First-principles data

Calculations on YSc2In2N5 in Imm2, orthorhombic with DFT (PBEsol) yield an electron effective mass m* of 0.79 m0. With SOGGA11, we obtain for MgCdHg2S4 in Pm, monoclinic an electron effective mass m* of 0.20 m0.